Calculated properties

hydroxylated (101) face of α-cristobalite SiO2 with 4.9 OH nm⁻² present as single silanols, band of the O-H stretch of weakly hydrogen-bonded OH bonded to Si (one mode per cell) at the reacting site after the step O-Ru(C5H5)(CO)2* + H2O → O-Ru(OH)(CO)2* + CpH (earlier: RuCpEt(CO)2 binds at O-H and loses Et as C2H6), lateral cell size 1.6 nm²
functional: PBEsol
remark: not checked against measurements; the product may have lower forms
infrared band strength per cell for out-of-plane polarisation: 11 km/mol